monoclinic Ca2Cu2Ga in C2/c, monoclinic was studied in r2SCAN, where its width of the energy range where the principal components of Re ε differ in sign equals 0.00 eV and its average interband dielectric loss factor ε″ over the 800–2500 nm band equals 40.
Within r2SCAN, hexagonal Zr5Al3C in P6_3/mcm, hexagonal is found to have an elastic stiffness constant C11 of 223 GPa, an elastic stiffness constant C12 of 71.3 GPa, an elastic stiffness constant C13 of 63.3 GPa, an elastic stiffness constant C33 of 156 GPa and an elastic stiffness constant C44 of 67.4 GPa.
hexagonal Sr2NI in P6_3/mmc, hexagonal was studied in r²SCAN+rVV10, where its enthalpy of formation equals -1.35 eV atom⁻¹.
Within r2SCAN, monoclinic RhInSn3 in C2/m, monoclinic is found to have a rhodium 4d occupation number per atom of 8.5, a rhodium 4d band centre (filled states only, Fermi level at zero) of -2.74 eV, an indium 5s occupation number per atom of 1.2, an indium 5s band centre (filled states only, Fermi level at zero) of -5.25 eV, an indium 5p occupation number per atom of 1.8 and an indium 5p band centre (filled states only, Fermi level at zero) of -3.79 eV.
ScHfGaGe3 in Amm2 was studied in r2SCAN, where its elastic stiffness constant C11 equals 206 GPa, its elastic stiffness constant C12 equals 86.7 GPa, its elastic stiffness constant C13 equals 50.1 GPa, its elastic stiffness constant C22 equals 191 GPa, its elastic stiffness constant C23 equals 58.9 GPa and its elastic stiffness constant C33 equals 141 GPa.
monoclinic NaPt(SO4)2 in C2/m, monoclinic was studied in r2SCAN, where its enthalpy of formation equals -1.30 eV atom⁻¹.
monoclinic La2RuAl in Cm, monoclinic was studied in r2SCAN, where its N(E_F) equals 0.80 per eV per atom.
Within r2SCAN, orthorhombic TiCoGe in Pnma, orthorhombic is found to have a Θ_CW of 203 K.
BiCoRuO6 in P312 was studied in r2SCAN, where its average ruthenium spin moment with its induced spin polarisation included equals 2.04 μ_B.
Within r2SCAN, Y2Ni4PdAs3 in P-4m2 is found to have a real part of the relative permittivity at 633 nm of 0.29 and an imaginary part of the dielectric constant at a wavelength of 633 nm of 15.
Within r2SCAN, Zr6In5Sn in Immm is found to have a mean Bader charge on zirconium atoms of 0.88 e, a mean Bader charge on indium atoms of -0.83 e and a mean Bader charge on tin atoms of -1.13 e.
Within r2SCAN, GdRhSi3 in I4mm is found to have a net magnetic moment μ of 0.00 μB per atom.
YPd2Al in P63/mmc was studied in r2SCAN, where its mean Bader basin volume V_Bader of Y equals 15.1 Å3, its mean Bader basin volume V_Bader of Pd equals 24.8 Å3 and its mean Bader basin volume V_Bader of Al equals 10.3 Å3.
monoclinic C14H12BrClN2O4 in P2_1, monoclinic was studied in r²SCAN + spin-orbit coupling, where its r2SCAN E_g w/ SOC equals 3.03 eV.
monoclinic Y2Pd3Ag2 in C2/m, monoclinic was studied in r2SCAN, where its elastic stiffness constant C11 equals 156 GPa, its elastic stiffness constant C12 equals 90.6 GPa, its elastic stiffness constant C13 equals 71.4 GPa, its elastic stiffness constant C22 equals 134 GPa, its elastic stiffness constant C23 equals 90.8 GPa and its elastic stiffness constant C33 equals 128 GPa.
Within r2SCAN, trigonal SrAl2Ge2 in P-3m1, trigonal (remark: metallic, and in good metals electrons carry most of the heat) is found to have a bulk/shear modulus ratio of 1.35, a longitudinal wave speed c_L of 5.43 km s⁻¹, a transverse sound velocity of 3.32 km s⁻¹, a Debye sound velocity v_D of 3.66 km s⁻¹, a Debye temp. of 383 K and a glass limit of κ_lat of 0.83 W/mK.